We ran r2SCAN+D3(BJ)-ATM on Cs₂RbNbOF₅ in I4mm and found that its atomic volume is 20.6 Å³/atom.
We ran PET-OMat-S (machine-learned potential) on a neutral zirconium monovacancy (V_Zr) (site 4 of 4) in ScZr₉Al₂ in P4/mmm (24-atom cell, from the pure elements) and found that its defect formation energy is 2.04 eV.
When a neutral platinum monovacancy (V_Pt) (site 1 of 3) in PdPt₃Ge₂ in Pmc2₁ (24-atom cell) is calculated with r²SCAN, the average outward movement of the atoms coordinating the defect site is -0.141 Å and the maximum atomic displacement in the host lattice is 0.324 Å.
When a neutral barium monovacancy (V_Ba) (12-fold site) in Ba₃Sc₂O₇ in I4/mmm (24-atom cell) is calculated with LDA, the density of electronic states g(E) within roughly 0.4 eV on either side of the Fermi level is 1.145 states/eV per atom.
When a 2D sheet of HfSn₂S₃Se₃ in R3 (1 layer) is calculated with rVV10, the cleavage energy is 0.35 J m-2.
We ran HISS on the (010) Ba₅Bi₂O₂ surface in C2/m (8.3 Å film) (remark: doubtful: it includes the strain energy of another functional's geometry) and found that its surface energy per unit area is 0.47 J m-2.
When Sc₂Cu₄Ni₂Ge in C2/m is calculated with SevenNet-0 (machine-learned potential), the atomic volume is 14.1 Å³/atom.
We ran r²SCAN on La2YSb2 in P4/mbm and found that its lattice parameter a is 8.472 Å, its lattice parameter c is 4.440 Å, its mass density is 6.359 g cm⁻³, its average nearest-neighbor distance is 3.211 Å and its average distance d_avg from Sb to the 9 nearest atoms is 3.355 Å.
When the (110) VN surface in I4₁md (5.6 Å film) is calculated with MVS, the calculated VBM–CBM gap is 0.00 eV. When bulk VN (NaCl type, Fm-3m) is measured, the band gap is 0 eV (a metal, no gap).
We ran r²SCAN on a neutral Cu vacancy in Pt9Cu3B5 in P-62m (34-atom cell) and found that its average outward movement of the atoms coordinating the defect site is -0.022 Å and its maximum atomic displacement in the host lattice is 0.070 Å.
We ran r²SCAN on Ni3PdCu8Si4 in Immm and found that its formation energy from the elements is -0.17 eV per atom.
We ran r²SCAN on K₂MnI₅Cl in I4mm and found that its net magnetic moment μ is 0.34 μ_B/atom.
We ran HSE06 on Cr3Si-type Mo₃Pt and found that its density of electronic states g(E) within roughly 0.4 eV on either side of the Fermi level is 0.800 states/eV per atom.
We ran r²SCAN on Ru5Ni in R32 and found that its atomic volume is 13.0 Å³/atom.
When aluminum replacing titanium (Al_Ti) in CdI2-type TiTe₂ (1 in 9) is calculated with OFR2 (remark: doubtful: it includes the strain energy of another functional's geometry), the substitution energy E_sub is 1.67 eV.
We ran r²SCAN on a slab model of the (100) surface of Ir₂CoZn (about 9 Å thick, with Mn for the outermost Co) (remark: doubtful) and found that its workfunction is 4.76 eV.